Simulation summary

crystal  case  method  remark  pKa at 25 °C
aqueous equilibrium [NbO(O2)2(H2O)2]⁻ ⇌ [NbO(O2)2(OH)]²⁻ + H2O + H⁺  ligand, in any protonation state: peroxide  r2SCAN-D4/SMD//B3LYP-D4 with no outer waters and a literature proton hydration energy  the same calculation in ωB97M-V/SMD missed its lab check; the method's mean absolute error on like measurements is 4.0 log units  5.6